{"formula": "β-molybdenum disilicide", "case": "+1.6% uniaxial strain along [1-100]", "xc": "LDA", "computed band gap [eV]": 0.00}
{"formula": "MoW2NbS8", "sg": "#156", "xc": "GGA-PBEsol", "remark": "doubtful", "DOS within ~0.4 eV of E_F [states/eV per atom]": 0.183}
{"formula": "In2PAs", "sg": "P3m1", "xc": "PBE+D3", "lowest Γ-point phonon frequency excluding acoustic modes (imaginary reported as negative) [cm-1]": 42.19}
{"formula": "WCu2S2Se2", "case": "sheet, +1.6% biaxial strain in its plane", "xc": "HSEsol", "computed E_g (direct) [eV]": 2.645}
{"formula": "ZrSSe", "sg": "R3m", "xc": "PBE+D3(BJ)", "volume [A^3/atom]": 22.8}
{"formula": "ScGaAl2N4", "sg": "P3m1", "case": "P3m1 order with 40% unlike pairs", "xc": "GGA-PBEsol", "volume [A^3/atom]": 11.6}
{"formula": "SnPbO2", "case": "sheet, +2% biaxial strain in its plane", "xc": "PBE0@PBE", "remark": "doubtful", "E_vac − E_CBM [eV]": 2.65}
{"formula": "MnMg3O4", "sg": "#12", "case": "+0.75% uniaxial strain along [001]", "xc": "PET-OMat-S (machine-learned potential)", "volume [A^3/atom]": 10.2}